Computed values

1. LaNi₂O₄ (I4₁/a, no. 88): DFT-PBEsol density of electronic states g(E) within roughly 0.4 eV on either side of the Fermi level 0.614 states/eV per atom, spin polarization near EF -50.31 %, G_Hill 49.42 GPa, Hill-averaged Young's modulus 135.2 GPa, single-crystal elastic constant C11 206.9 GPa, single-crystal elastic constant C12 131.4 GPa
2. PtNi₃Ge₂ (P3m1, no. 156): optPBE-vdW density of electronic states g(E) within roughly 0.4 eV on either side of the Fermi level 0.520 states/eV per atom
3. SnSi₄C (P3m1, no. 156), (0001) plane strained biaxially by -1%: v2-sregTM density of electronic states g(E) within roughly 0.4 eV on either side of the Fermi level 0.225 states/eV per atom
4. Pd2TeSe3 (Pc), +1.5% biaxial strain in the (010) plane: vdW-DF2 density of electronic states g(E) within roughly 0.4 eV on either side of the Fermi level 0.570 states/eV per atom
5. BaCaMnCoO₅ (I4/mmm, no. 139): vdW-DF2 density of electronic states g(E) within roughly 0.4 eV on either side of the Fermi level 0.499 states/eV per atom, spin polarization near EF -43.46 %, largest on-site spin moment 3.066 μ_B
6. La₄SiSbTe₂ (Imma, no. 74): mBEEF density of electronic states g(E) within roughly 0.4 eV on either side of the Fermi level 0.386 states/eV per atom
7. BaZnGa₂Ge (F222, no. 22), I-4m2 configuration: DFT-r2SCAN density of electronic states g(E) within roughly 0.4 eV on either side of the Fermi level 0.296 states/eV per atom
8. Ru₅Rh (C2/m, no. 12), +2.4% biaxial (001) strain at constant perpendicular cell length: DFT-HSE06 density of electronic states g(E) within roughly 0.4 eV on either side of the Fermi level 0.759 states/eV per atom